Computed values

Within r²SCAN, LiZnAs in P4/nmm is found to have a mass per unit volume of 4.68 g/cc, a decomposition energy (negative if stable) of 74 meV per atom and an atomization energy per atom of 2.52 eV per atom. Experiment gives LiZnAs (zincblende, F-43m) a density of 4.58 g/cm³.
Within HSE06+D3, YW7S16 in R3m is found to have a mass per unit volume of 7.49 g/cc and a decomposition energy (negative if stable) of 209 meV per atom.
Within r²SCAN+rVV10, TlIn2GaTe4 in I222 is found to have a mass per unit volume of 6.71 g/cc, a decomposition energy (negative if stable) of 46 meV per atom and an atomization energy per atom of 2.99 eV per atom.
Within r²SCAN, RbMo3Se3 in P6_3/m is found to have a mass per unit volume of 5.86 g/cc, a decomposition energy (negative if stable) of -83 meV per atom and an atomization energy per atom of 4.45 eV per atom.
SmMnO3 in Pnma was studied in r²SCAN, where its mass per unit volume equals 7.19 g/cc and its decomposition energy (negative if stable) equals -53 meV per atom.
Within r²SCAN, La8Zn7C8Bi in Cm is found to have a mass per unit volume of 6.21 g/cc, a decomposition energy (negative if stable) of 48 meV per atom, an atomization energy per atom of 4.76 eV per atom and a DOS(EF) of 0.62 per eV per atom.
Within r²SCAN+U, Li6MnCl8 in Fm-3m is found to have a mass per unit volume of 2.31 g/cc and a decomposition energy (negative if stable) of 3 meV per atom.
Mn5Rh6Ga in Cmmm was studied in r²SCAN, where its mass per unit volume equals 9.58 g/cc, its decomposition energy (negative if stable) equals -2 meV per atom, its atomization energy per atom equals 4.81 eV per atom and its DOS(EF) equals 0.51 per eV per atom.